{"formula": "CsCl-type MnZn", "case": "double counting: fixed, kelvin: 600", "xc": "PBEsol+DMFT at 600 K with a fixed double counting", "magnetic-ion PDOS normalized to the total DOS at the poorer DMFT gap edge (0 when the gap is absent or determined by a wide band) [%]": 0.0, "mean persistent Mn moment (DMFT) [μ_B]": 3.2}
{"formula": "orthorhombic Mn₂BeB₂", "sg": "#65", "xc": "r2SCAN", "crystal density [g/cc]": 5.53, "DOS at E_F [per eV per atom]": 0.42}